Simulation summary

Au5 Bi1 Sn4 (space group P3m1) by HSE06 → calculated band gap 0.00 eV
Zn4BiAs2 (space group P1) by PBEsol → density 7.318 g/cm³, mean distance to the nearest neighbour 2.506 Å, lattice constant a 5.995 Å, lattice constant b 6.061 Å, lattice constant c 7.833 Å, mean distance from the Zn site to its first shell of neighbours 2.600 Å
Co1 Rh1 V2 (space group P4/mmm) by HISS → lowest optical phonon at the zone centre (negative if imaginary) 78.37 cm⁻¹
ordered Li2Sn0.5Si0.5S3 (space group P1) by r2SCAN → calculated band gap 2.89 eV
Sn4Se5S3 (space group Pm) by rev-vdW-DF2 → hole mass (harmonic mean over directions) 0.573 m_e
Hf2 Si4 Ta1 V1 (space group Pmmm) by r2SCAN → longest distance from V to its first shell of neighbours 2.530 Å
Cs1 P1 Zn1 (space group P-6m2) by HSE06 → volume 28.7 Å³/atom
Ag1 Cu3 Te4 Ti1 (space group I222), -0.8% biaxial strain in the (001) plane by HSE06 → calculated smallest direct gap 1.797 eV